First-principles data

La8AgGa2 (space group No. 2), neutral Ga vacancy, 33-atom supercell, elemental reference states by PBEsol => defect formation energy 1.68 eV
RuPtNiAl3 (space group P4mm), neutral Ni vacancy, 24-atom cell, from the pure elements by r2SCAN => defect formation energy 1.42 eV
BaFeTeO6 (space group No. 149), neutral O vacancy, 27-atom supercell, elemental reference states by r2SCAN+rVV10 => defect formation energy 1.40 eV
Y8As4PSe3 (space group No. 166), neutral antisite As on the Se sublattice, 32-atom supercell, elemental reference states by HSE06 (remark: doubtful: it includes the strain energy of another functional's geometry) => defect formation energy 0.46 eV
CaMg2Rh (space group No. 62), neutral Ca vacancy, 32-atom supercell, elemental reference states by SCAN+rVV10 (remark: doubtful: it includes the strain energy of another functional's geometry) => defect formation energy 2.41 eV
BaBiSe3 (space group P-1), neutral Se vacancy (4-fold site), 30-atom cell, from the pure elements by PBEsol => defect formation energy 0.52 eV
Hf2Se3Te (space group No. 10), neutral Se vacancy (site 3 of 3), 24-atom supercell, elemental reference states by r2SCAN+D3(BJ) => defect formation energy 4.31 eV
Au5Ag4Zn4 (space group No. 2), neutral Ag vacancy, 26-atom supercell, elemental reference states by PBEsol => defect formation energy 0.70 eV
CdZnSiO4 (space group Cm), neutral O vacancy (site 2 of 6), 28-atom cell, from the pure elements by BLYP+D3 (remark: doubtful: it includes the strain energy of another functional's geometry) => defect formation energy 4.77 eV
TiNbW2Al12 (space group No. 47), neutral Al vacancy (site 1 of 6), 32-atom supercell, elemental reference states by r2SCAN => defect formation energy 0.90 eV
Na2MnSiO4 (space group No. 7), neutral O vacancy (site 2 of 4), 32-atom supercell, elemental reference states by r2SCAN => defect formation energy 5.70 eV
GdV4Mn3O12 (space group No. 204), neutral antisite Gd on the Mn sublattice, 40-atom supercell, elemental reference states by PBEsol => defect formation energy -3.66 eV
TiSi3O8 (space group C2), neutral O vacancy (site 1 of 4), 24-atom cell, from the pure elements by optB88-vdW (remark: doubtful: it includes the strain energy of another functional's geometry) => defect formation energy 4.94 eV
AuCu7 (space group No. 225), neutral antisite Cu on the Au sublattice, supercell of 32 atoms, under copper-rich conditions by r2SCAN => defect formation energy 0.04 eV
Zr3TiMo2N6 (space group No. 2), neutral antisite Mo on the Zr sublattice (site 2 of 2), 36-atom supercell, elemental reference states by MS-B86bl (remark: doubtful: it includes the strain energy of another functional's geometry) => defect formation energy 2.46 eV
Y2Pt2In3 (space group No. 12), neutral Y vacancy, 28-atom supercell, elemental reference states by PET-MAD-S 1.6 (machine-learned potential) => defect formation energy 3.33 eV